{"formula": "a-SiO2 (4.1 OH/nm²)", "case": "reaction O-H* + Si(OH)(OtBu)3 → O-Si(OtBu)3* + H2O (Si(OH)(OtBu)3 = tris(tert-butoxy)(hydroxy)silane), lateral cell area: 1.45 nm²", "xc": "rev-vdW-DF2//r²SCAN+rVV10", "remark": "r2SCAN+rVV10 missed its lab check on barriers; one patch of a glass that a learned potential made; the slab has a lower form", "activation energy Ea referenced to the adsorbed state [eV]": 1.59, "ETS relative to the separated reactants [eV]": 0.15}
{"formula": "mono-F-terminated Si(100)-(2×1) (one F bonded to each dimer atom)", "case": "etch step (*Ge)SiF3 → *GeF + SiF2(g) (SiF2 leaving; once the site has reacted with 2 F2; Ge in place of three of the site's Si neighbours), lateral cell area of 1.18 nm²", "xc": "HSE06-D3(BJ)//r²SCAN+rVV10 with a ωB97M-V cluster correction", "remark": "r2SCAN+rVV10 missed its lab check on barriers; a higher saddle may lie on the way; the saddle may be that of another motion", "activation energy [eV]": 2.62, "reverse barrier from an intermediate [eV]": 1.16, "overall barrier including desorption (largest rise from any state to a later one) [eV]": 3.18}